At the SCAN0 level, ZnGaF5 (space group No. 71) shows a computed direct band gap of 7.909 eV.
According to HSE, Hf3ZrNi4Ga2Sb2 (space group No. 5) (+1.2% uniaxial strain parallel to [001]) has a computed direct band gap of 0.599 eV, an elastic strain energy of 1.611 meV per atom and an axial stress under uniaxial loading (tensile positive) of 2.583 GPa.
At the TPSSh level, TlAlPAs (space group No. 25) shows a computed direct band gap of 0.639 eV.
According to TASK, Mg2TaN3 (space group No. 12) has a computed direct band gap of 2.339 eV.